When ferroelectric orthorhombic Hf₀.₅Zr₀.₅O₂ (space group Pca21) with 6.25% of the anion sites occupied by Se (σ = 0, one Hf₁₆Zr₁₆O₆₀Se₄ SQS supercell, coherent polarization reversal with polar/spacer layer exchange) is calculated with LDA (remark: not checked against measurements), the energy of the switched state referenced to the as-built state, dopants staying on the same sites is 82.7 meV per formula unit and the Ps = ΔP/2 along the c axis is 53.6 μC cm⁻².
We ran LDA on ZrO₂ (polar orthorhombic, No. 29) doped with La and Nb on 6.25% and 6.25% of the cation sites respectively ((001) epitaxial film, biaxial strain of +2%, alloy modelled by one Zr₂₈La₂Nb₂O₆₄ SQS, spatially uniform switching where the spacer layers turn polar and the polar layers turn into spacers) (remark: not checked against measurements) and found that its energy of the switched state referenced to the as-built state, dopants staying on the same sites is -3.2 meV per formula unit and its Ps = ΔP/2 along the c axis is 47.5 μC cm⁻².
We ran PBEsol on La-doped polar orthorhombic (Pca2_1) Hf₀.₅Zr₀.₅O₂ with La on 6.25% of cation sites, compensating vacancies on 1.56% and uncompensated vacancies on 3.12% of the O sites (σ = 0, one Hf₁₅Zr₁₅La₂O₆₁ SQS supercell, coherent polarization reversal with polar/spacer layer exchange) (remark: not checked against measurements; an electronic state is unsure) and found that its energy of the switched state referenced to the as-built state, dopants staying on the same sites is 44.1 meV per formula unit.
When polar o-Hf₀.₅Zr₀.₅O₂ co-doped with cation-site Sc (3.12%) and anion-site F (1.56%) (σ = 0, one Zr₁₆Hf₁₅ScO₆₃F SQS supercell, coherent polarization reversal with polar/spacer layer exchange) is calculated with r²SCAN+rVV10 (remark: not checked against measurements), the energy of the switched state referenced to the as-built state, dopants staying on the same sites is 16.4 meV per formula unit and the Ps = ΔP/2 along the c axis is 52.7 μC cm⁻².
We ran r2SCAN on ZrO₂ (polar orthorhombic, No. 29) doped with Ca and Nb on 3.12% and 6.25% of the cation sites respectively (σ = 0, one Zr₂₉Nb₂CaO₆₄ SQS supercell, coherent polarization reversal with polar/spacer layer exchange) (remark: not checked against measurements) and found that its energy of the switched state referenced to the as-built state, dopants staying on the same sites is -0.6 meV per formula unit and its Ps = ΔP/2 along the c axis is 51.7 μC cm⁻².
We ran PBEsol on HfO₂ (polar orthorhombic, No. 29) doped with Y and Nb on 6.25% and 6.25% of the cation sites respectively ((001) epitaxial film, biaxial strain of +2%, alloy modelled by one Hf₂₈Y₂Nb₂O₆₄ SQS, spatially uniform switching via a tetragonal structure) (remark: not checked against measurements; the tetragonal structure is no minimum here, so the path may pass by others) and found that its energy of the switched state referenced to the as-built state, dopants staying on the same sites is -2.7 meV per formula unit and its Ps = ΔP/2 along the c axis is 46.1 μC cm⁻².